Task: estimate the DFT (PBE) result for a sheet of Pb4Te3Se (remark: doubtful).
Answer: ionization potential (IP) 4.60 eV

Experimentally, GaP (F-43m) has an ionisation energy of 6.01 eV.
Task: estimate the rSCAN result for the (112̄0) 2H-gallium phosphide surface (5.7 Å film).
Answer: ionization potential (IP) 5.97 eV

Task: estimate the DFT-LDA result for a sheet of Mo2S3Se (P2/m) (2 layers).
Answer: ionization potential (IP) 5.70 eV

Q: What does DFT (PBEsol) give for the (1 1 0) N₃Sc₂Y surface (No. 139) (6.9 Å film)?
A: The ionization potential (IP) is 3.21 eV.

Q: What does DFT (PBE) give for the (112̄0) Al₂Ga₃Sb₅ surface (No. 160) (8.7 Å film)?
A: The ionization potential (IP) is 4.67 eV.

Q: What does DFT (PBEsol) give for the (1 0 0) barium zinc oxysulfide surface (No. 63) (3.9 Å film)?
A: The ionization potential (IP) is 4.84 eV.

Task: estimate the PBE+rVV10L result for a freestanding sheet of Pd₂Se₃Te (No. 4) (1 layer) (remark: doubtful).
Answer: ionization potential (IP) 5.19 eV

Task: estimate the PBE+D3(BJ) result for a sheet of Janus PtSSe (P3m1) (2 layers) (remark: doubtful).
Answer: ionization potential (IP) 5.69 eV

Q: What does DFT (PBEsol) give for the (010) surface of NaLiAl2O4 (C2/m) (7.1 Å film)?
A: The ionization potential (IP) is 5.31 eV.

Q: What does DFT (PBE) give for the (112̄0) ilmenite-type magnesium metastannate surface (5.3 Å film)?
A: The ionization potential (IP) is 6.90 eV.

Q: What does PBE+D4 give for a freestanding sheet of indium monosulfide (No. 187) (4 layers)?
A: The ionization potential (IP) is 5.87 eV.

Task: estimate the vdW-DF-cx result for the (1 1 0) zinc-blende indium nitride surface (14.1 Å film).
Answer: ionization potential (IP) 5.33 eV

Q: What does HSE03 give for a neutral Hf-on-Zr antisite in a sheet of HfZrSe4 (24-atom cell)?
A: The ionization potential (IP) is 6.06 eV.

Task: estimate the r2SCAN+D3(BJ) result for the (112̄0) SSeZn₂ surface (No. 156) (5.8 Å film).
Answer: ionization potential (IP) 6.30 eV

Task: estimate the PW91 result for the (112̄0) BaCuP surface (No. 194) (4.2 Å film).
Answer: ionization potential (IP) 2.44 eV

Task: estimate the rev-vdW-DF2 result for a freestanding sheet of silicon diphosphide (No. 55) (3 layers).
Answer: ionization potential (IP) 5.29 eV

Q: What does BLYP give for the (0001) α-gallium oxide surface (No. 167) (9.0 Å film)?
A: The ionization potential (IP) is 6.68 eV.

Q: What does DFT (PBE) give for a freestanding sheet of BiSb₃Se₂Te₄?
A: The ionization potential (IP) is 5.20 eV.

Task: estimate the DFT (PBEsol) result for the (112̄0) GeS₆SrTe surface (No. 149) (6.3 Å film) (remark: doubtful: the cells may differ in a second way, such as a distortion that only some of them made, so their differences needn't come from the stated change).
Answer: ionization potential (IP) 6.42 eV

Q: What does BLYP give for a sheet of WMoS4?
A: The ionization potential (IP) is 5.62 eV.

As measured, Te (P3121) has an ionisation energy of 4.9 eV (sum of gap and electron affinity).
Q: What does DFT (PBE) give for the (0001) trigonal tellurium surface (No. 152) (6.0 Å film)?
A: The ionization potential (IP) is 5.30 eV.

Q: What does r2SCAN meta-GGA give for a freestanding sheet of 2H-tungsten ditelluride (2 layers)?
A: The ionization potential (IP) is 4.76 eV.

Q: What does DFT (PBEsol) give for the (112̄0) C₂NbSi surface (No. 160) (6.4 Å film)?
A: The ionization potential (IP) is 4.16 eV.

Q: What does BLYP give for the (112̄0) AsIn₂P surface (No. 156) (4.2 Å film)?
A: The ionization potential (IP) is 5.17 eV.

Q: What does DFT (PBE) give for the (11-20) surface of MgZnO2 (R-3m) (6.0 Å film)?
A: The ionization potential (IP) is 4.92 eV.

Q: What does r2SCAN+D3(BJ) give for a freestanding sheet of InSbSeTe₂ (No. 160) (2 layers) (remark: doubtful)?
A: The ionization potential (IP) is 5.59 eV.

Q: What does DFT (PBEsol) give for a sheet of GeBiSbTe4 (remark: doubtful)?
A: The ionization potential (IP) is 5.17 eV.

Q: What does SCAN give for a freestanding sheet of boron nitride (No. 187) (2 layers) (remark: doubtful)?
A: The ionization potential (IP) is 6.11 eV.

Q: What does PBE0@PBE give for the (0 0 1) lithium aluminate surface (No. 92) (11.0 Å film)?
A: The ionization potential (IP) is 8.05 eV.

Q: What does HSE06@PBE give for the (001) surface of rutile GeO2 (P42/mnm) (8.7 Å film)?
A: The ionization potential (IP) is 8.47 eV.

Q: What does SCAN give for the (0 0 1) diamond-cubic germanium surface (No. 227) (10.0 Å film, hydrogen-capped)?
A: The ionization potential (IP) is 4.89 eV.

Task: estimate the SCAN result for the (112̄0) Al₄GaP₅ surface (No. 160) (3.9 Å film).
Answer: ionization potential (IP) 6.22 eV